DFT results

Nd4Si3S12 in R3c, #161, T/K = 300
functional: r²SCAN
lattice thermal conductivity: 0.54 W/(m K)
isotopically pure lattice thermal conductivity: 0.54 W/(m K)
lattice thermal conductivity in 100 nm grains: 0.50 W/(m K)
lattice thermal diffusivity: 0.33 mm²/s
isochoric heat capacity: 1.62 MJ/(m³ K)
heat capacity weighted anharmonic linewidth percent of frequency: 3.5

KSmHP3O10 in P-1, #2, T/K = 600
functional: r²SCAN
lattice thermal conductivity (a): 1.0 W/(m K)
lattice thermal conductivity (b): 0.91 W/(m K)
lattice thermal conductivity (c): 1.0 W/(m K)